With DFT (r2SCAN), we obtain for SrYNiH5 [#11] a cell volume per atom of 11.1 A^3/atom.